Simulation summary

At the r2SCAN level, Ta4Au (Fmmm, No. 69) shows a longest distance from Ta to its first shell of neighbours of 3.432 Å.
According to r2SCAN, YAuIn (P-62m) (on the lattice of YPdIn) has a lowest optical phonon at the zone centre (negative if imaginary) of 75.02 cm⁻¹.